When a surface Hf atom (bonded to 6 O, and to N of the adsorbate; 3.0 Å below the adsorbate-free surface's top heavy atom) beside reacted Sn(NMe2)4 (turned into C8H25N4Sn (with H from the slab, on Hf and O)) on a-HfO<sub>2</sub> functionalized with OH at 6.7 groups/nm² (surface coverage 0.84 nm⁻²) is calculated with HSE06 ΔSCF on r2SCAN+rVV10 geometries (remark: its lab check passed, but had no case like this; one small patch, and a learned potential made the glass; other products may be lower; less sure for a transition metal in a compound), the XPS chemical shift of Hf 4f7/2 from the substrate component is 0.45 eV.

When a Hf atom (in Br2HHfO; bonded to O and 2 Br, and to 2 O of the surface) of the adsorbed product of the step O-HfBr3* + H2O → O-HfBr2(OH)* + HBr (earlier: HfBr4 binds at O-H and loses Br as HBr) on (101) face of alpha-cristobalite SiO<sub>2</sub> carrying 4.9 hydroxyls per square nanometre as single silanols (surface coverage 0.61 nm⁻²) is calculated with HSE06 ΔSCF on r2SCAN+rVV10 geometries (remark: not checked against measurements; the product may have lower forms; less sure for a transition metal in a compound), the Hf 4f7/2 XPS peak shift in binding energy, referenced to Hf with 4 bonded Br neighbours in HfBr<sub>4</sub> vapour is -1.32 eV.